Compound; Case; Functional; Remark; Result
thermal atomic layer deposition of molybdenum on Mo(111) from Mo(η3-allyl)Cp(CO)2 with NH3 as the co-reactant; doses: 10 Pa for 2 s then 100 Pa for 10 s, with 5 s purges; a mean-field microkinetic model on RPBE//rev-vdW-DF2 (worse than guessing on published processes); "this model missed its lab check; the precursor already loosens a ligand as it lands; the model has no sink for the precursor's carbon, so any that stays limits growth; saturation is unsure, as dense layers rebuild the surface; no growth of Mo, with solid Mo2C favoured; that may be false, as this functional puts deposition too far uphill"; "net Mo growth per cycle (200 °C) 0.00 atoms/nm²; net Mo growth per cycle (300 °C) 0.00 atoms/nm²; net Mo growth per cycle (400 °C) 0.00 atoms/nm²"
thermal MoSi2 ALD cycle MoF6/purge/SiH3N(CH3)2/purge on Si-terminated hex-MoSi2(10-11); doses: 10 Pa for 2 s then 100 Pa for 10 s, with 5 s purges; a mean-field microkinetic model on r²SCAN+rVV10//rev-vdW-DF2 (worse than guessing on published processes); "this model missed its lab check; saturation is unsure, as dense layers rebuild the surface; self-limited growth; the amount may depend on the film's assumed reach; the outcome rests on a by-product's vapour pressure, which is very unsure"; "net Mo growth per cycle (200 °C) 4.5 atoms/nm²; net Si growth per cycle (200 °C) 8.9 atoms/nm²"
thermal ALD, film: Mo5Si3, starting surface: Mo5Si3(110), Si-terminated, pulse sequence: MoBr4, SiHCl3, H2; doses: 10 Pa for 2 s then 100 Pa for 10 s then 100 Pa for 10 s, with 5 s purges; a mean-field microkinetic model on rev-vdW-DF2 (worse than guessing on published processes); "this model missed its lab check; growth from the precursor alone may be false; some by-products' volatility is assumed; no growth of Mo5Si3; that may be false, as this functional puts deposition too far uphill; the outcome rests on a by-product's vapour pressure, which is very unsure"; "net Mo growth per cycle (400 °C) 0.076 atoms/nm²; net Si growth per cycle (400 °C) 0.039 atoms/nm²"